DFT results

compound	space group	case	theory	remark	result
CaCdO₈Sn₃	Cm	on the lattice of SrCaSn3O8	DFT-r2SCAN	-	mean distance to the nearest neighbour 2.111 Å; mean distance from the Cd site to its 6 nearest neighbours 2.444 Å
AlBGa₂P₄	Amm2	-	DD-RSH-CAM	-	calculated smallest direct gap 1.693 eV
CdMn₂O₄Zn	I-42m	-	DFT-r2SCAN	not the ground state	volume 14 Å³ per atom
CGeSi₅Sn	Pmm2	+2.25% shear strain between [001] and [010]	GFN1-xTB (tight binding)	without LO-TO splitting	highest zone-center phonon frequency 602 cm⁻¹
MoNbSi₆Ti	P2	-	DFT-PBEsol	-	density of states within about 0.2 eV of the Fermi level 0.334 states/eV per atom; shear modulus (Hill average) 149.5 GPa; Young's modulus (Hill average) 353.7 GPa; Poisson's ratio (Hill average) 0.183; longitudinal speed of sound in a polycrystal 8.431 km/s; transverse speed of sound in a polycrystal 5.252 km/s
AlAs₃Ga₃P	Amm2	-	PET-MAD-S 1.6 (machine-learned potential)	-	mean lattice thermal conductivity at 300 K 34.45 W/(m K); mean lattice thermal conductivity at 300 K with a single isotope of each element 35.15 W/(m K)
Ca₂CdSe₃	Immm	-	DFT-r2SCAN	doubtful	mean electronic relative permittivity 6.423; long-wavelength refractive index (mean over directions) 2.534
Cs₂HgNa₂Sb₂	R-3m	-	r²SCAN+D3(BJ)	-	calculated band gap 1.1 eV